Calculated properties

formula; space group; system; theory; E_surf [J m⁻²]
FeRh6B3; Cm; (001) surface; DFT-r2SCAN; 2.2
bridgmanite (magnesium metasilicate); Pnma, no. 62; (140)-oriented surface; DFT-r2SCAN; 1.2
Cr₄AlB₆ MAB phase; -; (010)-oriented surface; DFT-r2SCAN; 2.5
monoclinic GeSiSe₃; C2/m, no. 12; (100)-oriented surface; r2SCAN+rVV10; 0.3